Compound  System  Theory  Remark  ¹¹⁵In C_Q [MHz]  Asymmetry parameter η of the electric field gradient tensor
a-In-Zn-O (cation ratio In:Zn = 5:1)  In atom (bonded to 5 O and 1 H; to 5 O without the defect; 2.18 Å from the defect) at an O vacancy holding two H (charge 0; as two H on metals; the missing O was bonded to 3 In; nearest metals In at 2.0 Å, In at 2.1 Å, In at 2.2 Å, In at 3.3 Å and Zn at 3.3 Å)  DFT (r2SCAN)  such values missed their lab check, which had only other elements; a learned potential made the glass  291  0.69